Simulation summary

α-Al2O3, C dopant on an O site (CO), q = -2, defect density 1×10²⁰ cm⁻³, RTA at 300 K, without phonon-carrier scattering | HSE06 (partly with r2SCAN force constants) + T-matrix and Boltzmann transport (remark: the same calculation in r2SCAN missed its lab check on dopants that give free carriers; the defect's scattering is probably a little low; the change in the bonds probably reaches beyond the atoms calculated) | phonon frequency (below which 50% of the heat is carried) 4.4 THz | phonon mean free path (below which 50% of the heat is carried) 63 nm
cubic BAs, Sn dopant on a B site (SnB), q = +1, defect density 1×10²⁰ cm⁻³, RTA at 300 K, without phonon-carrier scattering | PBEsol (partly with r2SCAN force constants) + T-matrix and Boltzmann transport (remark: the same calculation in r2SCAN missed its lab check on dopants that give free carriers; from a small supercell, whose images affect the defect strongly) | phonon frequency (below which 50% of the heat is carried) 4.2 THz | phonon mean free path (below which 50% of the heat is carried) 220 nm
zinc blende GaAs (space group F-43m), H dopant on an As site (HAs), charge state +2, off-center H, free-carrier scattering neglected, defect concentration 1×10²⁰ cm⁻³, 300 K, RTA | PBEsol (partly with r2SCAN force constants) + T-matrix and Boltzmann transport (remark: the same calculation in r2SCAN missed its lab check on dopants that give free carriers; the defect's scattering is probably a little low; rough, as an atom is too loosely held to be harmonic) | phonon frequency (below which 50% of the heat is carried) 1.8 THz | phonon mean free path (below which 50% of the heat is carried) 27 nm
GaInZnO4 (space group R3m), Ge dopant on a Ga site (GeGa), ordered model, q = +1, n_def = 1×10²⁰ cm⁻³, T = 300 K, BTE-RTA without phonon-carrier scattering | PBEsol (partly with r2SCAN force constants) + T-matrix and Boltzmann transport (remark: the same calculation in r2SCAN missed its lab check on dopants that give free carriers; the defect's scattering is probably a little low; the real, disordered material conducts heat much less well) | phonon frequency (below which 50% of the heat is carried) 1.7 THz | phonon mean free path (below which 50% of the heat is carried) 170 nm
β-Ga2O3, Li dopant on a Ga site (LiGa), Ga(tet) site, q = -2, N_defect = 1e20 cm^-3, T = 300 K, BTE-RTA, no scattering by free carriers | r2SCAN + T-matrix and Boltzmann transport (remark: this method missed its lab check on dopants that give free carriers; the defect's scattering is probably a little low; the change in the bonds probably reaches beyond the atoms calculated) | phonon frequency (below which 50% of the heat is carried) 2.1 THz | phonon mean free path (below which 50% of the heat is carried) 84 nm
zinc blende SiC, Se dopant on a C site (SeC), charge state +1, 1 unpaired electron, free-carrier scattering neglected, defect concentration 1 × 10²⁰ cm⁻³, T = 300 K, RTA | r2SCAN + T-matrix and Boltzmann transport (remark: this method missed its lab check on dopants that give free carriers; the defect's scattering is probably a little low; leaves out scattering by the defect's spin or reorientation; may not be converged in the phonon mesh; sensitive to a small gap between the defect's levels) | phonon frequency (below which 50% of the heat is carried) 2.1 THz | phonon mean free path (below which 50% of the heat is carried) 2400 nm
C (space group Fd-3m), Mo at an interstitial site (Mo_i), uncharged defects at 1E20/cm3, 300 K, relaxation-time approx. | r2SCAN + T-matrix and Boltzmann transport (remark: this method missed its lab check) | phonon frequency (below which 50% of the heat is carried) 9.0 THz | phonon mean free path (below which 50% of the heat is carried) 170 nm
diamond cubic Si (space group Fd-3m), O on Si's site, neutral, O relaxed off the site, like an interstitial beside a vacancy, 1e20 defects/cm³, 300 K, relaxation-time approximation | r2SCAN + T-matrix and Boltzmann transport (remark: this method missed its lab check) | phonon frequency (below which 50% of the heat is carried) 1.4 THz | phonon mean free path (below which 50% of the heat is carried) 620 nm
zinc blende Ge0.5Si0.5 (space group F-43m), Be dopant on a Si site (BeSi), ordered model, q = -2, n_def = 1×10²⁰ cm⁻³, T = 300 K, BTE-RTA without phonon-carrier scattering | r2SCAN + T-matrix and Boltzmann transport (remark: this method missed its lab check on dopants that give free carriers; the change in the bonds probably reaches beyond the atoms calculated; the real, disordered material conducts heat much less well) | phonon frequency (below which 50% of the heat is carried) 1.9 THz | phonon mean free path (below which 50% of the heat is carried) 840 nm
c-BN, S dopant on a N site (SN), q = +1, defect density 1×10²⁰ cm⁻³, RTA at 300 K, without phonon-carrier scattering | PBEsol (partly with r2SCAN force constants) + T-matrix and Boltzmann transport (remark: the same calculation in r2SCAN missed its lab check on dopants that give free carriers; the defect's scattering is probably a little low) | phonon frequency (below which 50% of the heat is carried) 7.6 THz | phonon mean free path (below which 50% of the heat is carried) 420 nm
alpha-Ge, O on a lattice site (OGe), charge state -1, 1 unpaired electron, off-center O, resembling a vacancy-interstitial pair, phonon-carrier scattering neglected, defect concentration 1×10²⁰ cm⁻³, 300 K, RTA | PBEsol (partly with r2SCAN force constants) + T-matrix and Boltzmann transport (remark: the same calculation in r2SCAN missed its lab check on dopants that give free carriers; leaves out scattering by the defect's spin or reorientation; from a small supercell, whose images affect the defect strongly; the host's gap nearly or wholly closes in this functional; rough, as an atom is too loosely held to be harmonic; the force constants are rough; sensitive to a small gap between the defect's levels) | phonon frequency (below which 50% of the heat is carried) 0.78 THz | phonon mean free path (below which 50% of the heat is carried) 440 nm
wurtzite GaN (space group P63mc), S on N's site, charge +1, no free-carrier scattering, 1e20 defects/cm³, 300 K, relaxation-time approximation | HSE06 (partly with r2SCAN force constants) + T-matrix and Boltzmann transport (remark: the same calculation in r2SCAN missed its lab check on dopants that give free carriers; the defect's scattering is probably a little low) | phonon frequency (below which 50% of the heat is carried) 2.3 THz | phonon mean free path (below which 50% of the heat is carried) 790 nm